Calculated properties

trigonal ZrVCl₆ in P3̄1c by r²SCAN+U+rVV10 -> total magnetic moment per atom 0.00 μB/atom
tetragonal ordered Cs₀.₅K₀.₅ClF in I4mm by r²SCAN shifted to the HSE06 gap -> refractive index at 589 nm (E ⊥ c) 1.49, refractive index n in the crystallographic c direction at λ = 589 nm 2.02
tetragonal Fe₃Rh₂ in P4/mmm by r2SCAN -> reflectivity for light of wavelength 450 nm 60 %, reflectivity for light of wavelength 550 nm 57 %, reflectivity for light of wavelength 633 nm 56 %, reflectivity for light of wavelength 650 nm 55 %
rhombohedral Sc₄Ir₂ZnGa in R3̄m by r2SCAN -> density of states at the Fermi level with spin-orbit coupling 0.45 per eV per atom
monoclinic CuAsP in P2₁/c by r2SCAN -> modulus of the arsenic nuclear quadrupole coupling e²Qq/h 173 MHz, highest NQR transition frequency for As 92.4 MHz, V_zz at the P nucleus -7.89 ×10²¹ V/m², EFG asymmetry parameter η at the P site 0.19
Fe2NiAu in P4mm by r2SCAN -> heat of formation 0.02 eV per atom
tetragonal ScHf₂ZnN in P4/mmm by r2SCAN -> bare Drude plasma energy 4.03 eV, lowest-energy plasmon 10.23 eV, solar absorptance at zero transmittance 50 %, T_lum (film thickness 10 nm) 23 %, hyperbolic bandwidth 0.00 eV, avg. Im ε_inter for λ from 800 to 2500 nm 8.9
orthorhombic Cs₂MnSnTe₄ in Fddd by HSE06 -> calculated direct gap E_g^dir 1.67 eV, calculated SOC-corrected band gap 1.58 eV